Computed values

Calculations on the (100) Co1 Ge2 Ru1 Y1 surface (space group I-4m2, tetragonal) (film thickness 4.0 Å) with rMGGAC (remark: doubtful) yield an E_vac − E_F of 4.29 eV. Calculations on the (110) surface of Zr4PdAu (space group P4/mmm) (4.7 Å film) with r²SCAN yield an E_vac − E_F of 3.91 eV. With PBEsol+SOC, we obtain for the (110) Heusler TmPd2Sn surface (film thickness 4.7 Å) an E_vac − E_F of 3.09 eV. Calculations on the (10-10) Al3 Co1 Ni2 Zr3 surface (space group P-62m, hexagonal) (film thickness 5.9 Å) with GGA-PBEsol yield an E_vac − E_F of 3.61 eV. With LDA+SOC, we obtain for the (110) surface of MnCo4Pd (space group P2/m) (4.4 Å film) an E_vac − E_F of 4.82 eV. Calculations on the (110) Mg2 Ti1 Zr1 surface (space group P4mm, tetragonal) (film thickness 10.5 Å) with HSE yield an E_vac − E_F of 3.43 eV. With LDA, we obtain for the (110) surface of NiCuAl2 (space group Fm-3m) (6.2 Å film) an E_vac − E_F of 4.89 eV. With HSE, we obtain for the (11-20) Ge3 Ru1 Sr1 surface (space group P6_3/mmc, hexagonal) (film thickness 12.3 Å) an E_vac − E_F of 4.08 eV. Calculations on the (100) Al2 Ca1 Ga2 surface (space group P4/nmm, tetragonal) (film thickness 6.4 Å) with rVV10 yield an E_vac − E_F of 4.17 eV. Calculations on the (101) Cu5 Sc1 Y4 surface (space group P4/mmm, tetragonal) (film thickness 13.3 Å) with HSE12s yield an E_vac − E_F of 3.37 eV. With HSE, we obtain for the (110) Al1 Cu2 Ta1 surface (space group P4mm, tetragonal) (film thickness 8.0 Å) an E_vac − E_F of 4.38 eV. Calculations on a (110) slab of In1 Pd2 Zr1 (≈7 Å thick, In → Ga substitution at the outermost In sites) with HSE yield an E_vac − E_F of 4.21 eV. With HSE, we obtain for the (001) Au1 Ga5 Ti6 surface (space group Immm, orthorhombic) (film thickness 17.7 Å) an E_vac − E_F of 4.16 eV. Calculations on a two-dimensional structure of Co1 S1 Te1 (space group P3m1, trigonal) (1-layer) with rVV10 (remark: doubtful) yield an E_vac − E_F of 4.53 eV. With LDA, we obtain for a (0001) slab of Al (≈14 Å thick, Al → Ag substitution at the outermost Al sites) an E_vac − E_F of 4.90 eV. Calculations on the (100) Co2 Ni1 Pd6 surface (space group Fmmm, orthorhombic) (film thickness 3.8 Å) with HSE yield an E_vac − E_F of 4.72 eV. Calculations on the (010) B4 Os1 Pu1 surface (space group Cmmm, orthorhombic) (film thickness 4.7 Å) with LDA (remark: not the ground state) yield an E_vac − E_F of 3.49 eV. Calculations on the (10-10) Ir1 Ru1 surface (space group P-3m1, trigonal) (film thickness 9.4 Å) with r²SCAN yield an E_vac − E_F of 5.14 eV. With HSE, we obtain for the (100) Mg1 Pd2 Pt5 surface (space group I4/mmm, tetragonal) (film thickness 7.8 Å) an E_vac − E_F of 5.05 eV. With r²SCAN, we obtain for a (10-11) slab of Ga8 Mg1 Pd6 (ca. 12 Å thick, in the ordered crystal's own setting, outermost Ga sites occupied by Al) an E_vac − E_F of 4.46 eV. With HSE, we obtain for the (010) surface of NbV2C (space group Cmcm) (4.4 Å film) an E_vac − E_F of 3.84 eV. Calculations on the (101) surface of TaRu5Si4 (space group P4/mmm) (8.6 Å film) with HSE yield an E_vac − E_F of 4.53 eV. Calculations on the (100) Ir3 Zn1 surface (space group I4/mmm, tetragonal) (film thickness 7.6 Å) with r2SCAN+D3(BJ) yield an E_vac − E_F of 5.26 eV. With GGA-PBEsol, we obtain for the (110) Sc2 Se1 Si1 surface (space group Cmcm, orthorhombic) (film thickness 7.6 Å) an E_vac − E_F of 2.81 eV. With r²SCAN, we obtain for a (100) film of CaPd2InGa (about 9 Å thick (on the ordered crystal's own axes), with Al for the outermost Ga) an E_vac − E_F of 3.90 eV. Calculations on the (110) N1 Nb3 Si1 surface (space group Cmcm, orthorhombic) (film thickness 12.5 Å) with GGA-PBEsol yield an E_vac − E_F of 3.82 eV. Calculations on the (010) surface of Sr2PdAuIn4 (space group Amm2) (9.1 Å film) with HSE yield an E_vac − E_F of 3.49 eV. With GGA-PBEsol, we obtain for a (100) film of V5Mo2 (about 9 Å thick ({332} on the underlying cubic axes), with Ta for the outermost V) an E_vac − E_F of 3.67 eV. With GGA-PBEsol, we obtain for the (110) Cu2 Hf1 In1 surface (space group Fm-3m, cubic) (film thickness 4.5 Å) an E_vac − E_F of 4.25 eV. Calculations on the (100) Ba1 In5 Ir2 surface (space group Immm, orthorhombic) (film thickness 10.9 Å) with GGA-PBEsol yield an E_vac − E_F of 3.88 eV. With LDA, we obtain for the (110) Bi1 Ir1 Sc1 surface (space group F-43m, cubic) (film thickness 9.0 Å) an E_vac − E_F of 4.03 eV. Calculations on a (100) slab of Al1 Pt8 (film thickness ~8 Å, {110}-oriented with respect to the parent cubic axes, Pd in place of the outermost Pt) with HSE yield an E_vac − E_F of 4.76 eV.